First-principles data

PET-OMat-S (machine-learned potential) predicts that a neutral N vacancy in Ti6CN (P-31c) (48-atom cell, from the pure elements) has a formation energy E<sub>f</sub> of 4.33 eV.